Calculated properties

crystal, symmetry, system, method, remark, result
BaAg2GeTe3S, "P1, no. 1", mobile holes (h⁺), HSE06 + spin-orbit coupling, -, Seebeck coefficient α for a doping density of 1e+18/cm³ at room temperature 411 uV/K; Seebeck coefficient α for a doping density of 1e+19/cm³ at room temperature 219 uV/K; Seebeck coefficient α for a doping density of 1e+20/cm³ at room temperature 70 uV/K; Seebeck coefficient α for a doping density of 1e+21/cm³ at room temperature 23 uV/K
In5SnSb3Te, "P1, no. 1", mobile holes (h⁺), HSE06 + spin-orbit coupling, -, Seebeck coefficient α for a doping density of 1e+18/cm³ at room temperature 335 uV/K; Seebeck coefficient α for a doping density of 1e+19/cm³ at room temperature 221 uV/K; Seebeck coefficient α for a doping density of 1e+20/cm³ at room temperature 77 uV/K; Seebeck coefficient α for a doping density of 1e+21/cm³ at room temperature 25 uV/K
CdPo, F-43m, electrons, r2SCAN + spin-orbit coupling, "The undoped crystal's own electrons and holes change the coefficient by 10 μV/K or more up to 10¹⁸ per cm³ at 300 K, up to 10¹⁹ at 600 K and up to 10¹⁹ at 900 K, and the second set's often at heavier doping and lower temperature too. Those values hang on the gap, and on giving electrons and holes the same relaxation time. r2SCAN can close a real gap. HSE06 gives these bands no gap", Seebeck coefficient α for a doping density of 1e+18/cm³ at room temperature -74 uV/K; Seebeck coefficient α for a doping density of 1e+19/cm³ at room temperature -73 uV/K; Seebeck coefficient α for a doping density of 1e+20/cm³ at room temperature -24 uV/K
ZnSnSbAs, "R3m, no. 160", mobile holes (h⁺), HSE06 + spin-orbit coupling, -, Seebeck coefficient α for a doping density of 1e+18/cm³ at room temperature 272 uV/K; Seebeck coefficient α for a doping density of 1e+19/cm³ at room temperature 124 uV/K; Seebeck coefficient α for a doping density of 1e+20/cm³ at room temperature 68 uV/K
CaZnSi3O8, "P-1, no. 2", free carriers (electrons), HSE06 + spin-orbit coupling, -, Seebeck coefficient α for a doping density of 1e+18/cm³ at room temperature -401 uV/K; Seebeck coefficient α for a doping density of 1e+19/cm³ at room temperature -211 uV/K; Seebeck coefficient α for a doping density of 1e+20/cm³ at room temperature -67 uV/K
W3MoTe6Se2, "P3m1, no. 156", mobile holes (h⁺), HSE06 + spin-orbit coupling, -, Seebeck coefficient α for a doping density of 1e+18/cm³ at room temperature 443 uV/K; Seebeck coefficient α for a doping density of 1e+19/cm³ at room temperature 250 uV/K; Seebeck coefficient α for a doping density of 1e+20/cm³ at room temperature 69 uV/K; Seebeck coefficient α for a doping density of 1e+21/cm³ at room temperature 22 uV/K
Tm2Si2O7, "C2/m, no. 12", mobile holes (h⁺), hybrid DFT (HSE06), -, Seebeck coefficient α for a doping density of 1e+18/cm³ at room temperature 688 uV/K; Seebeck coefficient α for a doping density of 1e+19/cm³ at room temperature 490 uV/K; Seebeck coefficient α for a doping density of 1e+20/cm³ at room temperature 296 uV/K; Seebeck coefficient α for a doping density of 1e+21/cm³ at room temperature 128 uV/K
Ba2GeTe2Se2, "P2_1/m, no. 11", free carriers (electrons), r2SCAN + spin-orbit coupling, "The undoped crystal's own electrons and holes change the coefficient by 10 μV/K or more up to 10¹⁸ per cm³ at 900 K, and the second set's often at heavier doping and lower temperature too. Those values hang on the gap, and on giving electrons and holes the same relaxation time. r2SCAN usually makes a gap too narrow. HSE06 gives these bands a gap of 1.42 eV", Seebeck coefficient α for a doping density of 1e+18/cm³ at room temperature -532 uV/K; Seebeck coefficient α for a doping density of 1e+19/cm³ at room temperature -334 uV/K; Seebeck coefficient α for a doping density of 1e+20/cm³ at room temperature -140 uV/K; Seebeck coefficient α for a doping density of 1e+21/cm³ at room temperature -26 uV/K
BaAsSe2, C2, holes, r2SCAN + spin-orbit coupling, -, Seebeck coefficient α for a doping density of 1e+18/cm³ at room temperature 587 uV/K; Seebeck coefficient α for a doping density of 1e+19/cm³ at room temperature 394 uV/K; Seebeck coefficient α for a doping density of 1e+20/cm³ at room temperature 234 uV/K; Seebeck coefficient α for a doping density of 1e+21/cm³ at room temperature 102 uV/K
IrTaO4, "I4_1md, no. 109", mobile holes (h⁺), HSE06 + spin-orbit coupling, -, Seebeck coefficient α for a doping density of 1e+18/cm³ at room temperature 612 uV/K; Seebeck coefficient α for a doping density of 1e+19/cm³ at room temperature 414 uV/K; Seebeck coefficient α for a doping density of 1e+20/cm³ at room temperature 224 uV/K; Seebeck coefficient α for a doping density of 1e+21/cm³ at room temperature 78 uV/K
FeSi4P4, "P1, no. 1", free carriers (electrons), HSE06 + spin-orbit coupling, -, Seebeck coefficient α for a doping density of 1e+18/cm³ at room temperature -472 uV/K; Seebeck coefficient α for a doping density of 1e+19/cm³ at room temperature -278 uV/K; Seebeck coefficient α for a doping density of 1e+20/cm³ at room temperature -122 uV/K; Seebeck coefficient α for a doping density of 1e+21/cm³ at room temperature -33 uV/K
InP3O9, "Cc, no. 9", mobile holes (h⁺), HSE06 + spin-orbit coupling, "The holes are so heavy that they may hop rather than move in bands, which the calculation assumes", Seebeck coefficient α for a doping density of 1e+18/cm³ at room temperature 718 uV/K; Seebeck coefficient α for a doping density of 1e+19/cm³ at room temperature 520 uV/K; Seebeck coefficient α for a doping density of 1e+20/cm³ at room temperature 323 uV/K; Seebeck coefficient α for a doping density of 1e+21/cm³ at room temperature 137 uV/K
tetragonal KN3, -, free carriers (electrons), HSE06 + spin-orbit coupling, -, Seebeck coefficient α for a doping density of 1e+18/cm³ at room temperature -515 uV/K; Seebeck coefficient α for a doping density of 1e+19/cm³ at room temperature -319 uV/K; Seebeck coefficient α for a doping density of 1e+20/cm³ at room temperature -140 uV/K; Seebeck coefficient α for a doping density of 1e+21/cm³ at room temperature -61 uV/K
Hf2Ru3Sb2, "R3m, no. 160", mobile holes (h⁺), r2SCAN + spin-orbit coupling, "The undoped crystal's own electrons and holes change the coefficient by 10 μV/K or more up to 10¹⁸ per cm³ at 600 K and up to 10¹⁹ at 900 K, and the second set's often at heavier doping and lower temperature too. Those values hang on the gap, and on giving electrons and holes the same relaxation time. HSE06 gives these bands a gap of 1.05 eV", Seebeck coefficient α for a doping density of 1e+18/cm³ at room temperature 457 uV/K; Seebeck coefficient α for a doping density of 1e+19/cm³ at room temperature 265 uV/K; Seebeck coefficient α for a doping density of 1e+20/cm³ at room temperature 112 uV/K; Seebeck coefficient α for a doping density of 1e+21/cm³ at room temperature 32 uV/K
BaSrTiSe4, P21/m, electrons, HSE06 + spin-orbit coupling, -, Seebeck coefficient α for a doping density of 1e+18/cm³ at room temperature -521 uV/K; Seebeck coefficient α for a doping density of 1e+19/cm³ at room temperature -326 uV/K; Seebeck coefficient α for a doping density of 1e+20/cm³ at room temperature -156 uV/K; Seebeck coefficient α for a doping density of 1e+21/cm³ at room temperature -38 uV/K
LiSrN, "P4_2/mmc, no. 131", free carriers (electrons), r2SCAN + spin-orbit coupling, "The undoped crystal's own electrons and holes change the coefficient by 10 μV/K or more up to 10¹⁸ per cm³ at 900 K, and the second set's often at heavier doping and lower temperature too. Those values hang on the gap, and on giving electrons and holes the same relaxation time. r2SCAN usually makes a gap too narrow. HSE06 gives these bands a gap of 1.14 eV", Seebeck coefficient α for a doping density of 1e+18/cm³ at room temperature -330 uV/K; Seebeck coefficient α for a doping density of 1e+19/cm³ at room temperature -149 uV/K; Seebeck coefficient α for a doping density of 1e+20/cm³ at room temperature -41 uV/K
ordered CuTe0.5Se1.5, "Cc, no. 9", mobile holes (h⁺), r2SCAN + spin-orbit coupling, "The undoped crystal's own electrons and holes change the coefficient by 10 μV/K or more up to 10¹⁹ per cm³ at 600 K and up to 10²⁰ at 900 K, and the second set's often at heavier doping and lower temperature too. Those values hang on the gap, and on giving electrons and holes the same relaxation time. r2SCAN usually makes a gap too narrow. HSE06 gives these bands a gap of 0.97 eV", Seebeck coefficient α for a doping density of 1e+18/cm³ at room temperature 579 uV/K; Seebeck coefficient α for a doping density of 1e+19/cm³ at room temperature 384 uV/K; Seebeck coefficient α for a doping density of 1e+20/cm³ at room temperature 210 uV/K; Seebeck coefficient α for a doping density of 1e+21/cm³ at room temperature 84 uV/K
Ag2BO2F, "Cmcm, no. 63", free carriers (electrons), r2SCAN + spin-orbit coupling, -, Seebeck coefficient α for a doping density of 1e+18/cm³ at room temperature -466 uV/K; Seebeck coefficient α for a doping density of 1e+19/cm³ at room temperature -272 uV/K; Seebeck coefficient α for a doping density of 1e+20/cm³ at room temperature -104 uV/K; Seebeck coefficient α for a doping density of 1e+21/cm³ at room temperature -25 uV/K
SrAlSi5O2N7, "P1, no. 1", mobile holes (h⁺), r2SCAN + spin-orbit coupling, -, Seebeck coefficient α for a doping density of 1e+18/cm³ at room temperature 600 uV/K; Seebeck coefficient α for a doping density of 1e+19/cm³ at room temperature 402 uV/K; Seebeck coefficient α for a doping density of 1e+20/cm³ at room temperature 212 uV/K; Seebeck coefficient α for a doping density of 1e+21/cm³ at room temperature 71 uV/K
LiTcO4·3H2O, "P6_3mc, no. 186", free carriers (electrons), r2SCAN + spin-orbit coupling, "The electrons are so heavy that they may hop rather than move in bands, which the calculation assumes", Seebeck coefficient α for a doping density of 1e+18/cm³ at room temperature -892 uV/K; Seebeck coefficient α for a doping density of 1e+19/cm³ at room temperature -694 uV/K; Seebeck coefficient α for a doping density of 1e+20/cm³ at room temperature -495 uV/K; Seebeck coefficient α for a doping density of 1e+21/cm³ at room temperature -296 uV/K
Cu2ZnGeTe3S, "Cm, no. 8", mobile holes (h⁺), r2SCAN + spin-orbit coupling, "The undoped crystal's own electrons and holes change the coefficient by 10 μV/K or more up to 10¹⁹ per cm³ at 300 K, up to 10²⁰ at 600 K and up to 10²⁰ at 900 K, and the second set's often at heavier doping and lower temperature too. Those values, of which some even have their sign reversed, hang on the overlap, and on giving electrons and holes the same relaxation time. r2SCAN can close a real gap. HSE06 gives these bands a gap of 0.41 eV", Seebeck coefficient α for a doping density of 1e+18/cm³ at room temperature 5 uV/K; Seebeck coefficient α for a doping density of 1e+19/cm³ at room temperature 35 uV/K; Seebeck coefficient α for a doping density of 1e+20/cm³ at room temperature 88 uV/K; Seebeck coefficient α for a doping density of 1e+21/cm³ at room temperature 51 uV/K
Zn2Si2AsP3, C2, electrons, r2SCAN + spin-orbit coupling, -, Seebeck coefficient α for a doping density of 1e+18/cm³ at room temperature -479 uV/K; Seebeck coefficient α for a doping density of 1e+19/cm³ at room temperature -286 uV/K; Seebeck coefficient α for a doping density of 1e+20/cm³ at room temperature -123 uV/K; Seebeck coefficient α for a doping density of 1e+21/cm³ at room temperature -34 uV/K
Li2GeO3, "Cmc2_1, no. 36", mobile holes (h⁺), r2SCAN + spin-orbit coupling, -, Seebeck coefficient α for a doping density of 1e+18/cm³ at room temperature 764 uV/K; Seebeck coefficient α for a doping density of 1e+19/cm³ at room temperature 566 uV/K; Seebeck coefficient α for a doping density of 1e+20/cm³ at room temperature 369 uV/K; Seebeck coefficient α for a doping density of 1e+21/cm³ at room temperature 189 uV/K
BaSrNb4O12, "P4/mmm, no. 123", free carriers (electrons), HSE06 + spin-orbit coupling, -, Seebeck coefficient α for a doping density of 1e+18/cm³ at room temperature -527 uV/K; Seebeck coefficient α for a doping density of 1e+19/cm³ at room temperature -333 uV/K; Seebeck coefficient α for a doping density of 1e+20/cm³ at room temperature -166 uV/K; Seebeck coefficient α for a doping density of 1e+21/cm³ at room temperature -59 uV/K
Ca3Al2N4, "C2/c, no. 15", free carriers (electrons), HSE06 + spin-orbit coupling, -, Seebeck coefficient α for a doping density of 1e+18/cm³ at room temperature -527 uV/K; Seebeck coefficient α for a doping density of 1e+19/cm³ at room temperature -330 uV/K; Seebeck coefficient α for a doping density of 1e+20/cm³ at room temperature -145 uV/K; Seebeck coefficient α for a doping density of 1e+21/cm³ at room temperature -41 uV/K
olivine-type Ca2GeO4, -, free carriers (electrons), HSE06 + spin-orbit coupling, -, Seebeck coefficient α for a doping density of 1e+18/cm³ at room temperature -392 uV/K; Seebeck coefficient α for a doping density of 1e+19/cm³ at room temperature -203 uV/K; Seebeck coefficient α for a doping density of 1e+20/cm³ at room temperature -63 uV/K
ordered Na0.5Li1.5Si3, "Pnma, no. 62", free carriers (electrons), r2SCAN + spin-orbit coupling, "The undoped crystal's own electrons and holes change the coefficient by 10 μV/K or more up to 10¹⁸ per cm³ at 300 K, up to 10¹⁹ at 600 K and up to 10²⁰ at 900 K, and the second set's often at heavier doping and lower temperature too. Those values hang on the gap, and on giving electrons and holes the same relaxation time. r2SCAN usually makes a gap too narrow. HSE06 gives these bands a gap of 0.47 eV", Seebeck coefficient α for a doping density of 1e+18/cm³ at room temperature -499 uV/K; Seebeck coefficient α for a doping density of 1e+19/cm³ at room temperature -376 uV/K; Seebeck coefficient α for a doping density of 1e+20/cm³ at room temperature -184 uV/K; Seebeck coefficient α for a doping density of 1e+21/cm³ at room temperature -49 uV/K
ScSeS, "C2/m, no. 12", free carriers (electrons), HSE06 + spin-orbit coupling, -, Seebeck coefficient α for a doping density of 1e+18/cm³ at room temperature -478 uV/K; Seebeck coefficient α for a doping density of 1e+19/cm³ at room temperature -283 uV/K; Seebeck coefficient α for a doping density of 1e+20/cm³ at room temperature -113 uV/K; Seebeck coefficient α for a doping density of 1e+21/cm³ at room temperature -31 uV/K
Ba2InO3F, P4/nmm, holes, r2SCAN + spin-orbit coupling, -, Seebeck coefficient α for a doping density of 1e+18/cm³ at room temperature 558 uV/K; Seebeck coefficient α for a doping density of 1e+19/cm³ at room temperature 360 uV/K; Seebeck coefficient α for a doping density of 1e+20/cm³ at room temperature 162 uV/K; Seebeck coefficient α for a doping density of 1e+21/cm³ at room temperature 25 uV/K
SrB2S4, "P2_1/c, no. 14", free carriers (electrons), HSE06 + spin-orbit coupling, -, Seebeck coefficient α for a doping density of 1e+18/cm³ at room temperature -608 uV/K; Seebeck coefficient α for a doping density of 1e+19/cm³ at room temperature -410 uV/K; Seebeck coefficient α for a doping density of 1e+20/cm³ at room temperature -223 uV/K; Seebeck coefficient α for a doping density of 1e+21/cm³ at room temperature -77 uV/K
C8H5N4NaO4, "P-1, no. 2", mobile holes (h⁺), HSE06 + spin-orbit coupling, "The holes are so heavy that they may hop rather than move in bands, which the calculation assumes", Seebeck coefficient α for a doping density of 1e+18/cm³ at room temperature 774 uV/K; Seebeck coefficient α for a doping density of 1e+19/cm³ at room temperature 576 uV/K; Seebeck coefficient α for a doping density of 1e+20/cm³ at room temperature 377 uV/K; Seebeck coefficient α for a doping density of 1e+21/cm³ at room temperature 178 uV/K
CaSn2Se3, "Immm, no. 71", free carriers (electrons), HSE06 + spin-orbit coupling, -, Seebeck coefficient α for a doping density of 1e+18/cm³ at room temperature -401 uV/K; Seebeck coefficient α for a doping density of 1e+19/cm³ at room temperature -217 uV/K; Seebeck coefficient α for a doping density of 1e+20/cm³ at room temperature -102 uV/K; Seebeck coefficient α for a doping density of 1e+21/cm³ at room temperature -30 uV/K